r2SCAN run on self-trapped-hole peroxide state (q = +2) in a-In-Ga-Zn-O with In:Ga:Zn = 5:1:6, charge +2, as a peroxide ion, with O bonded to Zn at 1.99 Å, Zn at 2.07 Å, Zn at 2.43 Å, and O bonded to Zn at 1.91 Å, In at 2.32 Å, Zn at 2.46 Å (remark: a learned potential made the glass; the holes would rather be in the valence band) finished: O–O bond length = 1.508 Å, highest harmonic frequency from a partial Hessian of the defect atoms only = 831 1/cm, Bader charge averaged over those O atoms = -0.71 e